Calculated properties

HISS run on missing O atom with S added, near the boundary of amorphous SiO2 on amorphous InGaZnO4, at a depth of 1.3 Å in amorphous InGaZnO4 from interface 1 (remark: one site in one model; shallow levels aren't counted; the passivant doesn't stay bonded at the defect; includes a wider rearrangement of the stack; a more oxidized form may be more stable; its depth differs with its charge) finished: equilibrium charge state for E_F = E_VBM of a-InGaZnO4 = 6 e